Relaxed structures from a DFT study of interstitial Pd at the perfect screw dislocation in Ge (Fd-3m)

They can include metastable forms and reference structures, such as a clean host or a free molecule. Learned potentials proposed many of the starting structures, and made any amorphous part.

The defect in the dipole's cell (Ge576Pd), relaxed in r2SCAN:
577
Lattice="21.2816 -19.7002 2.0054 20.7081 19.7002 -2.014 0 0 16.0607" pbc="T T T"
Ge 30.173 10.253 -1.007
Ge 27.838 9.484 -0.779
Ge 13.868 6.903 -0.657
Ge 13.874 9.361 -0.719
Ge 25.519 6.206 -0.573
Ge 16.19 10.207 -0.582
Ge 23.175 10.289 -0.571
Ge 25.489 13.591 -0.608
Ge 18.553 6.142 -0.491
Ge 20.866 6.989 -0.487
Ge 20.857 9.448 -0.526
Ge 16.19 12.668 -0.546
Ge 23.168 12.75 -0.516
Ge 18.504 13.51 -0.472
Ge 18.583 3.684 -0.348
Ge 18.48 15.968 -0.335
Ge 20.785 16.824 -0.313
Ge 20.72 19.279 -0.056
Ge 14.186 -0.475 0.048
Ge 16.442 0.381 -0.037
Ge 40.815 0.406 0.003
Ge 5.838 0.472 0.085
Ge 30.061 0.556 0.221
Ge 25.759 -3.657 0.417
Ge 14.115 -2.938 0.375
Ge 5.715 2.921 0.375
Ge 36.073 3.625 0.396
Ge 33.758 2.759 0.516
Ge 28.072 -2.809 0.597
Ge 8.048 3.67 0.631
Ge 11.827 -6.296 0.747
Ge 11.836 -3.876 0.669
Ge 8.047 6.149 0.737
Ge 30.467 -6.973 0.885
Ge 31.353 6.974 0.872
Ge 31.361 9.435 0.949
Ge 30.466 -9.44 0.961
Ge 10.363 9.416 1.018
Ge 9.473 -6.987 1.083
Ge 10.362 6.95 1.095
Ge 32.782 -6.17 1.236
Ge 28.999 6.285 1.205
Ge 12.699 10.192 1.241
Ge 32.781 -3.691 1.34
Ge 28.984 3.866 1.278
Ge 26.678 10.291 1.282
Ge 26.675 12.759 1.346
Ge 7.065 -2.775 1.439
Ge 12.752 2.798 1.405
Ge 15.051 6.107 1.399
Ge 24.355 7.018 1.449
Ge 17.363 9.404 1.442
Ge 24.349 9.477 1.419
Ge 15.016 13.484 1.45
Ge 15.07 3.646 1.549
Ge 22.039 6.176 1.528
Ge 17.371 6.944 1.49
Ge 19.679 10.247 1.482
Ge 19.67 12.705 1.529
Ge 21.984 13.548 1.518
Ge 4.751 -3.641 1.562
Ge 35.113 -2.938 1.592
Ge 26.698 2.948 1.578
Ge 10.752 -0.568 1.674
Ge 19.756 2.861 1.695
Ge 22.06 3.717 1.661
Ge 21.951 16.005 1.663
Ge 24.276 -0.319 1.838
Ge 34.99 -0.489 1.873
Ge 26.609 0.503 1.874
Ge 17.533 -0.452 2.032
Ge 2.293 0.44 1.988
Ge 12.969 0.369 1.963
Ge 19.832 0.407 1.975
Ge 37.307 0.376 1.983
Ge 6.974 -0.34 2.116
Ge 20.041 -16.838 2.274
Ge 22.346 -15.983 2.297
Ge 22.232 -3.682 2.327
Ge 17.595 -2.909 2.282
Ge 24.527 -2.797 2.312
Ge 22.322 -13.524 2.435
Ge 19.959 -6.996 2.443
Ge 15.288 -3.755 2.385
Ge 37.256 2.825 2.353
Ge 4.544 3.741 2.389
Ge 17.657 -12.764 2.476
Ge 24.636 -12.683 2.514
Ge 17.65 -10.302 2.529
Ge 19.968 -9.457 2.487
Ge 15.302 -6.212 2.525
Ge 22.274 -6.145 2.459
Ge 15.336 -13.607 2.566
Ge 24.635 -10.221 2.55
Ge 26.964 -6.922 2.624
Ge 10.625 -2.893 2.614
Ge 12.987 -9.496 2.734
Ge 26.953 -9.381 2.694
Ge 12.99 -7.046 2.741
Ge 29.309 -3.654 2.736
Ge 32.546 3.639 2.654
Ge 29.301 -6.128 2.829
Ge 30.167 0.602 2.85
Ge 9.2 3.006 2.765
Ge 32.545 6.109 2.798
Ge 9.102 0.596 3.048
Ge 30.176 10.266 3.015
Ge 33.985 -7.054 3.242
Ge 8.3 -6.13 3.162
Ge 30.19 3.008 3.2
Ge 11.55 6.112 3.174
Ge 8.315 -3.655 3.283
Ge 11.552 3.642 3.316
Ge 27.845 7.02 3.279
Ge 13.866 9.398 3.303
Ge 27.845 9.48 3.269
Ge 31.628 -2.905 3.372
Ge 13.873 6.932 3.365
Ge 16.191 10.216 3.434
Ge 23.172 10.28 3.444
Ge 25.484 13.578 3.394
Ge 18.545 6.133 3.522
Ge 25.52 6.212 3.457
Ge 20.861 6.981 3.526
Ge 20.853 9.44 3.486
Ge 16.183 12.674 3.469
Ge 23.166 12.74 3.496
Ge 18.497 13.518 3.545
Ge 36.287 -3.757 3.595
Ge 3.546 -2.837 3.631
Ge 16.261 2.819 3.616
Ge 25.529 3.758 3.58
Ge 38.593 -2.911 3.695
Pd 25.854 -1.087 3.735
Ge 23.227 2.908 3.693
Ge 18.572 3.673 3.664
Ge 18.473 15.978 3.685
Ge 20.778 16.828 3.708
Ge 38.537 -0.453 3.935
Ge 23.263 0.451 3.93
Ge 3.38 -0.393 3.985
Ge 20.987 -0.422 4.018
Ge 28.197 -0.366 4.02
Ge 16.304 0.372 3.986
Ge 33.98 0.37 4.012
Ge 40.838 0.403 3.989
Ge 20.696 19.282 3.988
Ge 13.986 -0.49 4.098
Ge 5.637 0.459 4.067
Ge 23.522 -16.807 4.277
Ge 18.862 -16.026 4.317
Ge 18.761 -3.733 4.31
Ge 21.065 -2.873 4.302
Ge 31.769 -0.578 4.292
Ge 18.79 -6.191 4.445
Ge 14.112 -2.939 4.389
Ge 5.712 2.922 4.392
Ge 36.066 3.644 4.425
Ge 18.834 -13.566 4.461
Ge 25.808 -13.502 4.524
Ge 21.151 -12.718 4.453
Ge 21.144 -10.257 4.497
Ge 23.464 -9.412 4.542
Ge 16.476 -7.03 4.52
Ge 23.46 -6.946 4.491
Ge 25.8 -3.63 4.501
Ge 14.166 -12.788 4.623
Ge 16.48 -9.49 4.553
Ge 25.789 -6.111 4.586
Ge 11.779 -3.689 4.644
Ge 33.747 2.797 4.567
Ge 28.13 -12.688 4.7
Ge 14.164 -10.332 4.691
Ge 28.132 -10.231 4.718
Ge 11.782 -6.168 4.748
Ge 28.16 -2.815 4.673
Ge 7.991 3.858 4.687
Ge 8.002 6.278 4.768
Ge 30.472 -6.992 4.909
Ge 31.356 6.948 4.877
Ge 30.462 -9.452 4.974
Ge 10.367 9.425 5.036
Ge 31.356 9.415 4.958
Ge 9.467 -6.968 5.109
Ge 10.357 6.965 5.104
Ge 32.827 -6.3 5.238
Ge 29.041 6.144 5.234
Ge 32.841 -3.88 5.319
Ge 29.038 3.662 5.338
Ge 12.696 10.209 5.288
Ge 26.659 10.315 5.296
Ge 7.075 -2.817 5.42
Ge 15.049 6.091 5.412
Ge 24.343 9.475 5.438
Ge 26.658 12.771 5.365
Ge 12.762 2.759 5.453
Ge 22.029 6.179 5.546
Ge 17.369 6.939 5.506
Ge 24.345 7.016 5.47
Ge 17.363 9.401 5.456
Ge 19.682 10.245 5.495
Ge 19.674 12.706 5.54
Ge 15.019 13.485 5.475
Ge 21.991 13.551 5.529
Ge 4.756 -3.662 5.563
Ge 35.118 -2.94 5.604
Ge 26.702 2.92 5.581
Ge 15.078 3.624 5.568
Ge 9.07 0.549 5.688
Ge 19.748 2.862 5.708
Ge 22.051 3.723 5.676
Ge 21.962 16.012 5.674
Ge 35.192 -0.477 5.928
Ge 26.849 0.471 5.919
Ge 17.528 -0.456 6
Ge 6.855 -0.389 5.98
Ge 24.505 -0.418 5.983
Ge 19.808 0.407 5.967
Ge 37.448 0.376 6.007
Ge 12.85 0.324 6.128
Ge 2.288 0.437 6.056
Ge 20.047 -16.843 6.283
Ge 22.352 -15.994 6.308
Ge 22.243 -3.699 6.344
Ge 17.583 -2.911 6.289
Ge 22.327 -13.534 6.448
Ge 15.28 -3.762 6.404
Ge 24.561 -2.868 6.439
Ge 37.277 2.82 6.358
Ge 4.54 3.739 6.402
Ge 17.657 -12.757 6.495
Ge 24.642 -12.692 6.529
Ge 17.65 -10.297 6.547
Ge 19.968 -9.457 6.506
Ge 19.959 -6.999 6.463
Ge 15.3 -6.22 6.531
Ge 22.275 -6.157 6.477
Ge 15.339 -13.596 6.595
Ge 24.634 -10.234 6.565
Ge 26.96 -6.957 6.644
Ge 9.201 2.872 6.632
Ge 12.978 -9.499 6.718
Ge 26.961 -9.422 6.703
Ge 12.978 -7.038 6.705
Ge 32.503 3.631 6.704
Ge 29.334 -3.72 6.763
Ge 10.626 -3.023 6.777
Ge 32.521 6.107 6.825
Ge 29.295 -6.174 6.864
Ge 31.722 -0.623 6.945
Ge 30.172 10.249 7.024
Ge 10.722 -0.614 7.061
Ge 8.278 -6.127 7.188
Ge 11.529 6.107 7.182
Ge 27.835 7.025 7.242
Ge 33.981 -7.035 7.31
Ge 8.276 -3.658 7.332
Ge 31.661 -3.034 7.262
Ge 11.51 3.634 7.299
Ge 13.873 9.361 7.311
Ge 27.838 9.477 7.251
Ge 30.191 2.861 7.368
Ge 13.867 6.903 7.373
Ge 16.189 10.208 7.448
Ge 25.488 13.591 7.422
Ge 18.551 6.142 7.54
Ge 25.522 6.192 7.462
Ge 20.865 6.989 7.546
Ge 20.856 9.448 7.506
Ge 23.174 10.29 7.461
Ge 16.19 12.668 7.484
Ge 23.167 12.751 7.515
Ge 36.284 -3.758 7.609
Ge 3.567 -2.84 7.636
Ge 16.278 2.827 7.643
Ge 25.536 3.732 7.596
Ge 18.503 13.511 7.558
Ge 38.586 -2.908 7.722
Ge 23.225 2.897 7.695
Ge 18.582 3.684 7.684
Ge 18.479 15.969 7.696
Ge 20.785 16.824 7.718
Ge 33.85 0.32 7.877
Ge 23.27 0.44 7.935
Ge 38.536 -0.455 8.004
Ge 3.52 -0.392 8.007
Ge 20.971 -0.424 8.003
Ge 16.441 0.381 7.996
Ge 40.816 0.406 8.033
Ge 20.72 19.279 7.975
Ge 14.185 -0.475 8.079
Ge 27.852 -0.432 8.052
Ge 5.838 0.471 8.116
Ge 23.515 -16.806 8.303
Ge 18.873 -16.021 8.327
Ge 18.75 -3.727 8.321
Ge 21.055 -2.878 8.302
Ge 30.063 0.534 8.316
Ge 14.113 -2.939 8.406
Ge 5.714 2.92 8.406
Ge 36.072 3.624 8.427
Ge 18.84 -13.565 8.473
Ge 25.81 -13.503 8.549
Ge 21.154 -12.722 8.464
Ge 21.143 -10.264 8.511
Ge 16.465 -7.032 8.537
Ge 23.452 -6.967 8.509
Ge 18.78 -6.188 8.458
Ge 25.76 -3.69 8.49
Ge 33.758 2.756 8.549
Ge 14.146 -12.778 8.643
Ge 16.472 -9.491 8.57
Ge 23.461 -9.425 8.557
Ge 25.777 -6.146 8.614
Ge 28.083 -2.851 8.629
Ge 14.145 -10.309 8.705
Ge 11.835 -3.877 8.698
Ge 8.047 3.667 8.662
Ge 28.124 -12.67 8.768
Ge 28.13 -10.217 8.766
Ge 11.826 -6.297 8.777
Ge 8.047 6.146 8.769
Ge 30.477 -6.998 8.934
Ge 31.349 6.967 8.903
Ge 30.471 -9.458 9.002
Ge 31.358 9.429 8.979
Ge 9.473 -6.989 9.113
Ge 10.363 6.944 9.131
Ge 10.366 9.408 9.057
Ge 28.996 6.272 9.237
Ge 32.787 -6.177 9.273
Ge 28.985 3.851 9.313
Ge 12.701 10.188 9.275
Ge 26.677 10.289 9.311
Ge 32.801 -3.697 9.384
Ge 12.749 2.798 9.434
Ge 15.049 6.108 9.429
Ge 24.35 9.473 9.448
Ge 26.675 12.758 9.375
Ge 7.064 -2.775 9.469
Ge 17.368 6.946 9.52
Ge 24.356 7.013 9.479
Ge 17.362 9.405 9.472
Ge 19.677 10.251 9.511
Ge 15.018 13.483 9.483
Ge 21.983 13.55 9.548
Ge 4.75 -3.641 9.592
Ge 35.125 -2.939 9.63
Ge 26.706 2.911 9.607
Ge 15.066 3.646 9.578
Ge 22.04 6.171 9.558
Ge 19.669 12.708 9.559
Ge 10.748 -0.569 9.701
Ge 19.756 2.859 9.725
Ge 22.063 3.71 9.692
Ge 21.951 16.006 9.694
Ge 34.992 -0.49 9.906
Ge 26.634 0.446 9.949
Ge 24.374 -0.406 10
Ge 2.293 0.44 10.018
Ge 12.963 0.369 9.991
Ge 19.834 0.405 10.006
Ge 37.308 0.376 10.014
Ge 17.534 -0.454 10.063
Ge 6.973 -0.341 10.147
Ge 20.04 -16.839 10.304
Ge 22.346 -15.984 10.328
Ge 22.236 -3.7 10.345
Ge 17.59 -2.911 10.313
Ge 15.283 -3.757 10.416
Ge 24.542 -2.849 10.403
Ge 37.258 2.824 10.383
Ge 4.544 3.74 10.42
Ge 22.321 -13.526 10.466
Ge 17.656 -12.766 10.506
Ge 24.636 -12.687 10.545
Ge 19.965 -9.462 10.517
Ge 19.954 -7.002 10.474
Ge 22.269 -6.158 10.488
Ge 15.335 -13.608 10.597
Ge 17.647 -10.305 10.56
Ge 24.635 -10.227 10.582
Ge 15.3 -6.214 10.555
Ge 10.623 -2.894 10.644
Ge 26.954 -9.39 10.728
Ge 26.962 -6.935 10.669
Ge 32.547 3.639 10.685
Ge 12.984 -9.499 10.765
Ge 12.987 -7.048 10.772
Ge 29.319 -3.668 10.76
Ge 9.2 3.005 10.796
Ge 32.544 6.108 10.83
Ge 29.3 -6.14 10.867
Ge 30.101 0.589 10.958
Ge 30.175 10.265 11.045
Ge 9.101 0.595 11.079
Ge 8.299 -6.131 11.192
Ge 30.196 3 11.235
Ge 11.551 6.108 11.208
Ge 33.988 -7.059 11.276
Ge 8.315 -3.656 11.313
Ge 11.552 3.639 11.349
Ge 27.843 7.02 11.307
Ge 13.867 9.396 11.335
Ge 27.844 9.48 11.297
Ge 31.631 -2.901 11.402
Ge 13.873 6.931 11.397
Ge 25.485 13.578 11.423
Ge 18.543 6.135 11.55
Ge 25.521 6.201 11.483
Ge 20.857 6.987 11.549
Ge 20.852 9.444 11.513
Ge 16.192 10.215 11.466
Ge 23.171 10.281 11.471
Ge 16.185 12.673 11.501
Ge 23.166 12.741 11.525
Ge 36.292 -3.759 11.632
Ge 16.257 2.819 11.643
Ge 25.539 3.742 11.607
Ge 18.498 13.519 11.577
Ge 38.596 -2.91 11.729
Ge 3.546 -2.836 11.662
Ge 23.232 2.897 11.721
Ge 18.568 3.675 11.69
Ge 18.475 15.978 11.718
Ge 20.78 16.829 11.739
Ge 27.973 -0.346 11.9
Ge 38.539 -0.452 11.966
Ge 3.38 -0.392 12.016
Ge 20.997 -0.421 12.044
Ge 16.294 0.372 12.01
Ge 23.28 0.44 11.987
Ge 33.974 0.371 12.039
Ge 40.839 0.404 12.02
Ge 20.696 19.282 12.019
Ge 13.978 -0.491 12.125
Ge 5.637 0.459 12.098
Ge 23.522 -16.807 12.307
Ge 18.863 -16.027 12.347
Ge 18.762 -3.731 12.337
Ge 21.067 -2.875 12.316
Ge 31.761 -0.574 12.324
Ge 14.109 -2.939 12.419
Ge 5.712 2.922 12.423
Ge 18.833 -13.566 12.492
Ge 21.15 -12.72 12.484
Ge 21.142 -10.259 12.528
Ge 23.455 -6.954 12.522
Ge 18.789 -6.19 12.474
Ge 25.747 -3.642 12.471
Ge 36.069 3.646 12.456
Ge 25.808 -13.503 12.555
Ge 16.479 -9.49 12.583
Ge 23.461 -9.417 12.573
Ge 16.475 -7.03 12.55
Ge 25.776 -6.111 12.623
Ge 28.064 -2.779 12.598
Ge 33.751 2.799 12.596
Ge 14.165 -12.788 12.653
Ge 28.13 -12.692 12.732
Ge 14.164 -10.333 12.722
Ge 11.777 -3.689 12.675
Ge 7.992 3.857 12.719
Ge 28.133 -10.236 12.751
Ge 11.781 -6.169 12.779
Ge 8.003 6.276 12.8
Ge 30.47 -6.991 12.943
Ge 31.357 6.952 12.907
Ge 30.461 -9.452 13.009
Ge 31.357 9.418 12.988
Ge 9.466 -6.969 13.139
Ge 10.358 6.964 13.136
Ge 10.367 9.425 13.068
Ge 32.826 -6.302 13.269
Ge 32.835 -3.882 13.35
Ge 29.04 6.156 13.264
Ge 12.696 10.209 13.319
Ge 26.659 10.317 13.325
Ge 29.039 3.679 13.361
Ge 15.05 6.09 13.443
Ge 26.658 12.772 13.395
Ge 7.075 -2.817 13.45
Ge 12.763 2.758 13.484
Ge 17.369 6.938 13.536
Ge 24.345 7.019 13.492
Ge 17.364 9.4 13.487
Ge 24.343 9.477 13.463
Ge 19.682 10.245 13.525
Ge 15.018 13.485 13.505
Ge 4.757 -3.661 13.593
Ge 35.113 -2.94 13.637
Ge 26.708 2.925 13.624
Ge 15.078 3.623 13.599
Ge 22.026 6.19 13.564
Ge 19.675 12.706 13.57
Ge 21.991 13.552 13.559
Ge 9.071 0.549 13.72
Ge 19.743 2.865 13.732
Ge 22.043 3.737 13.687
Ge 21.964 16.012 13.704
Ge 26.837 0.478 13.922
Ge 17.515 -0.457 14.019
Ge 35.19 -0.476 13.954
Ge 6.856 -0.389 14.011
Ge 24.518 -0.392 13.987
Ge 19.79 0.408 13.978
Ge 37.447 0.377 14.037
Ge 2.289 0.438 14.087
Ge 12.85 0.323 14.158
Ge 20.047 -16.843 14.314
Ge 22.353 -15.993 14.338
Ge 17.583 -2.91 14.316
Ge 15.28 -3.761 14.433
Ge 22.248 -3.685 14.361
Ge 24.56 -2.834 14.414
Ge 37.279 2.821 14.388
Ge 4.541 3.741 14.433
Ge 22.328 -13.533 14.479
Ge 17.659 -12.754 14.525
Ge 19.97 -9.452 14.536
Ge 19.961 -6.992 14.493
Ge 22.278 -6.145 14.505
Ge 15.34 -13.594 14.625
Ge 24.642 -12.69 14.56
Ge 17.652 -10.294 14.577
Ge 24.634 -10.231 14.596
Ge 15.3 -6.219 14.562
Ge 12.979 -9.497 14.748
Ge 26.961 -9.418 14.733
Ge 12.979 -7.037 14.735
Ge 26.953 -6.952 14.671
Ge 29.269 -3.658 14.742
Ge 9.202 2.871 14.663
Ge 32.511 3.641 14.73
Ge 10.627 -3.022 14.808
Ge 29.276 -6.132 14.871
Ge 32.526 6.116 14.854
Ge 31.731 -0.62 14.955
Ge 10.723 -0.613 15.094
Ge 8.279 -6.126 15.218
Ge 11.53 6.106 15.212
Ge 33.98 -7.034 15.34
Ge 31.626 -3.026 15.27
Ge 11.512 3.633 15.33
Ge 27.834 7.034 15.273
Ge 8.276 -3.657 15.362
Ge 30.196 2.891 15.388
Ge 36.282 -3.758 15.639
Ge 25.531 3.752 15.622
Ge 3.569 -2.84 15.667
Ge 16.279 2.827 15.672
Ge 23.212 2.936 15.706
Ge 38.586 -2.908 15.753
Ge 33.851 0.324 15.904
Ge 23.211 0.486 15.853
Ge 38.535 -0.455 16.033
Ge 3.521 -0.392 16.038
Ge 20.941 -0.419 16.015
Ge 27.84 -0.389 16.067
Ge 23.515 -16.805 16.334
Ge 18.756 -3.723 16.348
Ge 21.063 -2.87 16.328
Ge 18.874 -16.02 16.358
Ge 18.842 -13.562 16.503
Ge 21.155 -12.718 16.494
Ge 21.145 -10.259 16.541
Ge 23.453 -6.954 16.539
Ge 18.783 -6.183 16.488
Ge 25.811 -13.5 16.579
Ge 16.475 -9.488 16.6
Ge 23.462 -9.415 16.587
Ge 16.467 -7.028 16.567
Ge 25.774 -6.12 16.633
Ge 14.15 -12.773 16.672
Ge 14.148 -10.305 16.735
Ge 28.124 -12.666 16.798
Ge 28.129 -10.213 16.794
